Compound  System  Functional  Remark  ¹⁷O C_Q [MHz]
amorphous In-Ga-Zn-O (In:Ga:Zn = 2:1:2)  O atom (bonded to 3 Ga; to 1 In and 2 Ga without the defect; 3.75 Å from the defect) at interstitial H (charge -1; as a hydroxyl; nearest metals Ga at 2.3 Å, Zn at 2.4 Å, In at 2.9 Å, Zn at 3.1 Å and In at 3.3 Å)  LAK on r2SCAN geometries  such values missed their lab check; a learned potential made the glass; the structure isn't a minimum in HSE06; metals trap two of the electrons, and in HSE06 such forms are almost never as stable as charge +1; includes a lasting rearrangement of the glass  5.94